First-principles data

orthorhombic Sn2Ag5Mg2 (Amm2, no. 38) by DFT (r2SCAN) => resistivity times mean free path along worst axis 16.1 ×10⁻¹⁶ Ω m²